Calculated properties

Compound & System & Theory & Remark & Substitution energy [eV] \\
\hline
rock-salt ThC & O_C, 1 of 16 replaced & HSE06 & doubtful & -6.02 \\